Computed values

Calculations on polar orthorhombic (Pca21) Hf0.75Zr0.25O2 with Ca on 6.25% of the cation sites and compensating vacancies on 3.12% of the O sites (stress-free, one quasi-random Hf23Zr7Ca2O62 cell, single domain, axis 1 the long one and 3 along the polarization as counted from fluorite) with r2SCAN (remark: not checked against measurements) yield a C11 of 350 GPa, a C22 of 374 GPa, a C33 of 380 GPa, a C23 of 126 GPa, a C13 of 110 GPa and a C12 of 139 GPa.